Calculated properties

a-InGaZnO₄ at a low density of 4.75 g/cm³, Ga atom (bonded to 4 O; 3.94 Å from the defect) at an O vacancy holding one H (charge +1; as H on metal; the missing O was bonded to 1 Ga and 2 Zn; nearest metals Ga at 1.8 Å, Zn at 2.1 Å, Zn at 2.8 Å, In at 3.1 Å and Ga at 3.7 Å) by DFT-r2SCAN (remark: not checked against measurements; a learned potential made the glass; without the cell's charged background, about 0.2 eV higher per unit of positive charge; with the core hole its sign may differ) -> initial-state Ga 1s core-level shift (CLS) from the mean Ga binding energy in the defect-free film -0.41 eV, Ga 1s binding energy shift without final-state effects, relative to the same atom in the absence of the defect 0.13 eV
silanol-terminated α-quartz SiO₂(0001) slab (geminal SiOH: 9.7 nm⁻²), C atom (in C11H25HfN3; bonded to 3 H and N; 3.5 Å above the adsorbate-free surface's top heavy atom) of reacted HfCp(NMe2)3 (turned into C11H25HfN3 (with H2 from the slab, on O)), areal coverage of 0.70 per square nanometer by r2SCAN ΔSCF on r2SCAN+rVV10 geometries (remark: its lab check passed, but had no case like this; other products may be lower) -> C 1s binding energy (referenced to the vacuum level of the adsorbate-free surface, calibrated to one measured line) 292.36 eV